{"compound": "Hf₂ZrTiO₈", "space_group": "Pmm2, orthorhombic", "method": "r2SCAN meta-GGA", "V/N [Å³ per atom]": 10.8}